- substrate-free Hf0.5Zr0.5O2 film 8 cation layers thick, cut parallel to the (011) plane of the monoclinic P21/c crystal, hafnium and zirconium occupying alternate planes, 4 H2O added to each face of the 38 Å² cell: r²SCAN on r²SCAN+rVV10 geometries (remark: not checked against measurements; some molecules are loosely bound and turn easily; sensitive to the arrangement of H) absolute vacuum-level difference between the two surfaces 0.05 eV
- substrate-free HfO2 film 5 cation layers thick, cut parallel to the (111) plane of the monoclinic P21/c crystal, with 1 adsorbed HF per face in a 49 Å² surface unit cell: r²SCAN on r²SCAN+rVV10 geometries (remark: not checked against measurements; sensitive to the arrangement of H) absolute vacuum-level difference between the two surfaces 0.00 eV
- substrate-free ZrO2 film 6 cation layers thick, cut parallel to the (010) plane of the monoclinic P21/c crystal, with 3 adsorbed H2O per face in a 27 Å² surface unit cell: LDA on r²SCAN+rVV10 geometries (remark: not checked against measurements; some molecules are loosely bound and turn easily; sensitive to the arrangement of H) absolute vacuum-level difference between the two surfaces 0.02 eV
- a free-standing (001) film of 6 cation layers cut from brookite (Pbca) TiO2, indexed on a 9.2 × 5.4 × 5.1 Å cell, with 5 H2O taken up on each face per 50 Å² cell: PBEsol on r²SCAN+rVV10 geometries (remark: not checked against measurements; some molecules are loosely bound and turn easily; sensitive to the arrangement of H) absolute vacuum-level difference between the two surfaces 0.76 eV
- substrate-free film with 6 layers of cations cut parallel to (001) from a theta-phase Al2O3 crystal (C2/m), 2 HF adsorbed per side per 34 Å², (2×1) surface unit cell, indices of the 11.8 × 2.9 × 5.6 Å bulk cell: LDA on r²SCAN+rVV10 geometries (remark: not checked against measurements; sensitive to the arrangement of H) absolute vacuum-level difference between the two surfaces 0.00 eV
- c-CeO2(111) (fluorite, Fm-3m, free-standing slab, 5 cation layers), with 5 adsorbed H2O per face in a 51 Å² surface unit cell: LDA on r²SCAN+rVV10 geometries (remark: not checked against measurements; some molecules are loosely bound and turn easily; sensitive to the arrangement of H) absolute vacuum-level difference between the two surfaces 0.00 eV
- isolated slab of 6 cation layers cut parallel to the (100) plane of β-Ga2O3 (space group C2/m), 1 H2O adsorbed per side per 35 Å², (2×1) surface unit cell, indices of the 12.2 × 3.0 × 5.8 Å bulk cell: r²SCAN on r²SCAN+rVV10 geometries (remark: not checked against measurements; sensitive to the arrangement of H) absolute vacuum-level difference between the two surfaces 0.01 eV
- a free-standing (11-20) film of 10 cation layers cut from wurtzite (P63mc) ZnO, with 1 HF taken up on each face per 29 Å² cell: LDA on r²SCAN+rVV10 geometries (remark: not checked against measurements; sensitive to the arrangement of H) absolute vacuum-level difference between the two surfaces 0.01 eV